According to rev-vdW-DF2, the surface reaction cyclo[CCCH₂CH₂CCHCH₂CH](ads) → cyclo[CCCH₂CH₂CCCH₂CH](ads) + H(ads) on Ir(100) (remark: this method missed its lab check) has an E_a from the adsorbed reactant of 0.18 eV.
At the r2SCAN-D4/SMD//B3LYP-D4 level, the wet-etch step in which F⁻, with NH₄⁺ present, breaks the Si-Si bond of SiH₂-Si on an edge of a ten-atom silicon cluster terminated by H (cluster model of the (100) Si face), in aqueous solution (3 more waters included explicitly, 1 mol dm⁻³ etchant with its components already associated, proceeds associatively) (remark: this method missed its lab check) shows a G(product complex) − G(separated reactants) at 25 °C of -4.5 kJ mol⁻¹.
According to PBEsol on r2SCAN+rVV10 geometries, a free-standing (-111) film of 6 cation layers cut from monoclinic (P21/c) ZrO2 (bare, doped with 2 Sm for Zr and 1 O vacancy per 44 Å² cell, dopants in the middle layers) (remark: not checked against measurements) has a solution energy of Sm taking up bixbyite Sm₂O₃ and giving off monoclinic ZrO₂ of 0.678 eV per Sm and a magnitude of the dopant-induced change in the vacuum potential step across the slab of 0.46 eV.
According to HSE, sulfur on a lattice site in diamond (C) (charge +1, spin 1/2, about C3v symmetry, nucleus: S with 4 C at 1.69 to 1.82 Å, part of the defect and with the most spin) (remark: the isotropic part lacks core polarization) has a ³³S Fermi contact hyperfine coupling of 62.8 MHz and an anisotropic ³³S hyperfine parameter b (A∥ = a + 2b) of 34.1 MHz.
At the r2SCAN+rVV10 level, the reaction Ti-O + CH3OH → Ti-OCH3 + H-O of one molecule with one Ti-O bond in TiO₂ in non-crystalline form (product, from one representative scissile bond (1.95 Å) with the attacked Ti centre bound to 6 O and the leaving-group O bound to 3 Ti at 107° and 135° to the scissile bond) (remark: a learned potential made the glass; other bonds change too; the attacked bond doesn't fully break) shows a Ti···O separation of the attacked centre and the leaving atom of 2.28 Å, a distance of the molecule's oxygen atom from the attacked titanium atom of 2.00 Å, a distance between the attacking molecule's oxygen and the transferring hydrogen of 2.95 Å and a d(O_leaving–H_transferred) of 1.01 Å.
According to r2SCAN with semicore states, an O atom (bonded to 2 In and 1 Ga at 1.91 to 2.13 Å) in a-InGaO (In:Ga = 1:1) (pristine, quenched model 6) (remark: such values missed their lab check; a learned potential made the glass) has a ¹⁷O C_Q of 4.79 MHz.
At the harmonic transition-state theory on optB88-vdW//rev-vdW-DF2 level, the reaction Ru(EtCp)2* → Ru(EtCp)* + (EtCp)* on Ru(10-15) (remark: the same calculation in rev-vdW-DF2 missed its lab check on barriers; an adsorbate's ring lies on the surface, and has nearly left its metal) shows a log10 k_f(200 °C) in s⁻¹ of 12.5, a log10 k_f(300 °C) in s⁻¹ of 12.5, a log10 k_f(400 °C) in s⁻¹ of 12.5 and a common logarithm of the rate constant of the back reaction in s⁻¹ per site, at 300 °C and unit coverages of -7.3.
According to r2SCAN ΔSCF on r2SCAN+rVV10 geometries, an F atom (bonded to 2 In of the surface) of reacted F2 (split into 2 × F (on In)) on bare (111) surface of cubic bixbyite In₂O₃ (adsorbate coverage of 0.56 per nm²) (remark: not checked against measurements; other products may be lower) has a F 1s core-level shift (CLS) from F bonded to F in the free F₂ molecule of -7.89 eV, a fluorine 1s binding energy shift excluding final-state relaxation (measured from F bonded to one neighbouring F in F₂ vapour) of -4.64 eV and a ΔBE_final-state(F 1s) relative to F bonded to F in F₂(g) of -3.25 eV.
According to r²SCAN, a Ga atom (neighbours O at 1.90, 1.92, 2.00 and 2.00 Å; H at 1.61 Å; nearest metal Ga at 2.93 Å; 1.61 Å from the defect) at an O vacancy with one H 2.1 Å away (charge -1; as H on metal; the missing O was bonded to 3 Ga; the metals nearest to the vacant site are Ga at 1.5 Å, Ga at 1.6 Å, Ga at 2.1 Å, Ga at 3.2 Å and Zn at 3.3 Å) in a-GaZnO (Ga:Zn = 5:1) (remark: not checked against measurements; a learned potential made the glass; metals trap two of the electrons; without the cell's charged background, about 0.2 eV higher per unit of positive charge; with the core hole its sign may differ) has an initial-state Ga 1s core-level binding energy shift relative to the Ga average in the defect-free film of -0.12 eV and a defect-induced initial-state shift in the Ga 1s binding energy of the same atom of 0.03 eV.
According to PBEsol on r2SCAN geometries, Be migration by the vacancy mechanism in TaC (space group Fm-3m) (on C's site, paired with a vacancy of C) (remark: not checked against measurements) has a binding energy of the solute–vacancy pair (positive values mean binding) of 0.02 eV.
At the DD-RSH-CAM level, substitutional boron on the lanthanum site in rhombohedral LaAlO₃ (space group R3̄c, no. 167) (remark: a lower state may be missing) shows a ZPL energy for electron capture by the +1 charge state of 5.07 eV, an E_rel (e⁻ capture at q = +1) of 1.42 eV, an average phonon energy for electron capture in charge state +1 of 63 meV, a Huang–Rhys factor (lower bound) for electron capture in the +1 charge state of 22.7, a classical barrier for nonradiative electron capture in the +1 charge state of 2.34 eV and an emission peak energy for radiative electron capture in charge state +1 of 3.65 eV.
At the r2SCAN ΔSCF on HSE06 geometries level, a Ga atom (bonded to 3 O at 1.85 to 1.88 Å and 1 N at 1.96 Å; bonded to the added N; 0.3 Å into the amorphous InGaZn4O7 from the interface) at an O vacancy with added N (charge +2; spin moment 1 μB; 0.6 Å into the amorphous HfO2 from the interface) in a stack of a-HfO₂/a-InGaZn₄O₇ stack (remark: atoms' shifts narrowly missed their lab check; one small model of the interface; the mean of any spin-split line; includes a wider rearrangement of the stack) shows a Ga 2p core-level shift (CLS) referenced to the same atom in the defect-free cell of 0.25 eV.
According to optB86b-vdW, an antiparallel bilayer of GaSe-type AlSe on HfSe2 sliding from AbC AccA to AbC BaaB stacking (stacking sequence read from the bottom up, capital letters denote anions, lattice-matched by strain) (remark: not checked against measurements; sensitive to the choice of valence shells) has an interlayer binding energy (in AbC AccA stacking) of 20.64 meV/Å², a per-cell sliding energy barrier out of AbC AccA stacking of 20.74 meV per unit cell, a sliding energy barrier per unit area out of AbC AccA stacking of 1.712 meV/Å^2, a ΔE_s per unit cell, starting from AbC BaaB stacking of 7.28 meV per unit cell and an ideal interlayer shear strength for sliding from AbC AccA stacking of 345 MPa.
At the r2SCAN on HSE06 geometries level, substitutional nickel on the zirconium site in m-ZrO₂ (charge 0, spin 1, about C1 symmetry, nucleus: O with 1 Ni at 2.18 Å and 2 Zr at 2.25 to 2.28 Å, 2.18 Å from the atom with the most spin) (remark: a lower, rearranged state exists) shows an e²qQ/h for ¹⁷O of -13.8 MHz and an integrated spin magnetization in the atom's Voronoi volume of 0.912 electrons.
At the r2SCAN-D4//ωB97X-D3(BJ) level, gaseous Cr(CO)4(NMe3)⁺ (quartet, cation of: tetracarbonyl(trimethylamine)chromium) (remark: a ground state's spin is unsure) shows a ΔE_elec (doublet − quartet) of -0.19 eV.
At the r2SCAN-D4//rev-vdW-DF2 level, solid Fe(C5H4Me)2 (molecular solid crystallizing in P21/c, primitive cell containing 4 formula units) (remark: the same calculation in rev-vdW-DF2 missed its lab check on differences between like compounds) shows a sublimation enthalpy ΔH_sub at 298 K of 78.6 kJ mol⁻¹.